{"formula": "BaNi3Cu2", "sg": "P6/mmm", "xc": "PBEsol+DMFT", "maximum dynamically screened moment of a d shell in the paramagnetic state [μ_B]": 0.204, "maximum instantaneous local moment of a d shell [μ_B]": 0.966, "effective mass enhancement": 1.875}
{"formula": "tetragonal ZrV2N", "sg": "P4/nmm", "xc": "PBEsol+DMFT", "maximum dynamically screened moment of a d shell in the paramagnetic state [μ_B]": 0.411, "maximum instantaneous local moment of a d shell [μ_B]": 1.931, "effective mass enhancement": 1.350}
{"formula": "HfVP", "sg": "P-62m", "xc": "PBEsol+DMFT", "maximum dynamically screened moment of a d shell in the paramagnetic state [μ_B]": 0.611, "maximum instantaneous local moment of a d shell [μ_B]": 1.936, "effective mass enhancement": 1.478}
{"formula": "tetragonal V4WCr", "sg": "P4/mmm", "xc": "PBEsol+DMFT", "maximum dynamically screened moment of a d shell in the paramagnetic state [μ_B]": 0.321, "maximum instantaneous local moment of a d shell [μ_B]": 1.996, "effective mass enhancement": 1.258}
{"formula": "tetragonal ordered Fe3Sn0.5Ge0.5", "sg": "P4/mmm", "case": "at the lattice parameters of Fe6GaGe", "xc": "PBEsol+DMFT", "maximum dynamically screened moment of a d shell in the paramagnetic state [μ_B]": 1.711, "maximum instantaneous local moment of a d shell [μ_B]": 2.271}
{"formula": "tetragonal Sr2MnSnO6", "sg": "I4/m", "case": "+1.2% equibiaxial strain in (001)", "xc": "PBEsol+DMFT", "maximum dynamically screened moment of a d shell in the paramagnetic state [μ_B]": 2.982, "maximum instantaneous local moment of a d shell [μ_B]": 3.179}
{"formula": "rhombohedral BaRh2Sn", "sg": "R-3m", "xc": "PBEsol+DMFT", "maximum dynamically screened moment of a d shell in the paramagnetic state [μ_B]": 0.075, "maximum instantaneous local moment of a d shell [μ_B]": 1.105, "effective mass enhancement": 1.159}
{"formula": "tetragonal TiIr4", "sg": "I4/m", "xc": "PBEsol+DMFT", "maximum dynamically screened moment of a d shell in the paramagnetic state [μ_B]": 0.050, "maximum instantaneous local moment of a d shell [μ_B]": 1.557, "effective mass enhancement": 1.024}
{"formula": "tetragonal HfNi2B2", "sg": "I4/mmm", "xc": "PBEsol+DMFT", "maximum dynamically screened moment of a d shell in the paramagnetic state [μ_B]": 0.087, "maximum instantaneous local moment of a d shell [μ_B]": 1.074, "effective mass enhancement": 1.187}
{"formula": "tetragonal ZnNi2In", "sg": "P4/mmm", "xc": "PBEsol+DMFT", "maximum dynamically screened moment of a d shell in the paramagnetic state [μ_B]": 0.079, "maximum instantaneous local moment of a d shell [μ_B]": 0.933, "effective mass enhancement": 1.332}
{"formula": "tetragonal AgNi2Ga", "sg": "P4/mmm", "xc": "PBEsol+DMFT", "maximum dynamically screened moment of a d shell in the paramagnetic state [μ_B]": 0.056, "maximum instantaneous local moment of a d shell [μ_B]": 0.981, "effective mass enhancement": 1.408}
{"formula": "YMn2Ga2C", "sg": "P4/mmm", "case": "-1% uniaxial strain along [100]", "xc": "PBEsol+DMFT", "maximum dynamically screened moment of a d shell in the paramagnetic state [μ_B]": 1.378, "maximum instantaneous local moment of a d shell [μ_B]": 2.358, "effective mass enhancement": 2.764}